crystal	case	theory	remark	log10(rate/s⁻¹) per free site, from the gas at 1 Torr and 25 °C	log10(rate/s⁻¹) per free site, from the gas at 1 Torr and 250 °C	log10(rate/s⁻¹) per free site, from the gas at 1 Torr and 600 °C	lg(k/s⁻¹) at 25 °C, reactant already adsorbed	lg(k/s⁻¹) at 250 °C, reactant already adsorbed
H-terminated Si(111) with one H per top-layer Si atom	etch step (*Si)2SiF2 + HF(g) → (*Si)SiF3 + *SiH (HF breaking the Si-Si back bond; once the site has reacted with 1 HF), in-plane supercell area: 1.15 nm2	transition-state theory on rev-vdW-DF2//r²SCAN+rVV10	r2SCAN+rVV10 missed its lab check on barriers	-12.8	-6.3	-2.7	-7.2	0.7